1. amorphous SiO2 with 4.1 OH per 100 Å² of surface, reaction O-H* + MoOCl4 → O-MoOCl3* + HCl at a full inhibitor layer of butylphosphonic acid (bound by BuPO3H2 + OH* → PC4H10O3* + H2O; 3.4 per nm²), 1.45 nm² supercell, gas pressure 10 Pa: transition-state theory on optB88-vdW//r²SCAN+rVV10 (remark: not checked against measurements; from a constrained structure, not a true saddle; one patch of a glass that a learned potential made; the slab has a lower form; the true top may be higher; with estimated vibrations) common logarithm of the net per-site reaction rate in s⁻¹ at 250 °C, competition from other reactions ignored -20.8, common logarithm of the net per-site reaction rate in s⁻¹ at 400 °C, competition from other reactions ignored -16.4, common logarithm of the net per-site reaction rate in s⁻¹ at 550 °C, competition from other reactions ignored -13.6
2. clean ruthenium (0001) surface, reaction RuCpEt(CO)2 → Ru(C5H5)Et(CO)* + CO* (RuCpEt(CO)2 = dicarbonyl(cyclopentadienyl)(ethyl)ruthenium) at a full inhibitor layer of bis(dimethylamino)dimethylsilane (bound by SiMe2(NMe2)2 → SiC6H17N2* + ½ H2; 1.9 per nm²), 1.57 nm² supercell, gas pressure 10 Pa: transition-state theory on r²SCAN+rVV10 (remark: not checked against measurements; an unconfirmed saddle; the inhibitors move aside, over an unknown barrier; the product can fall back, so it assumes a further step that takes 1 s; with estimated vibrations) common logarithm of the net per-site reaction rate in s⁻¹ at 150 °C, competition from other reactions ignored -9.0, common logarithm of the net per-site reaction rate in s⁻¹ at 250 °C, competition from other reactions ignored -7.9, common logarithm of the net per-site reaction rate in s⁻¹ at 350 °C, competition from other reactions ignored -8.2
3. a-Si3N4 with 4.3 NH2/nm² and 4.3 NH/nm², reaction Mo(CO)6 → Mo(CO)5* + CO at a full inhibitor layer of acetic acid (bound by AcOH + NH2* → C2H3O2* + NH3; 4.3 per nm²), 1.16 nm² supercell, gas pressure 10 Pa: transition-state theory on rev-vdW-DF2//r²SCAN+rVV10 (remark: not checked against measurements; its edge-sharing tetrahedra may be unusually reactive; one patch of a glass that a learned potential made; the slab has a lower form; with estimated vibrations) common logarithm of the net per-site reaction rate in s⁻¹ at 150 °C, competition from other reactions ignored -19.7, common logarithm of the net per-site reaction rate in s⁻¹ at 250 °C, competition from other reactions ignored -16.0, common logarithm of the net per-site reaction rate in s⁻¹ at 350 °C, competition from other reactions ignored -13.5